{"formula": "Co2Pt2Cu", "sg": "Imm2", "xc": "HISS", "calculated band gap [eV]": 0.00}
{"formula": "LaNiCuSi2", "case": "(100)-cut slab, ~8 Å thick, indexed on the ordered crystal's axes, outermost Cu replaced by Ag", "xc": "HSE06", "calculated band gap [eV]": 0.00}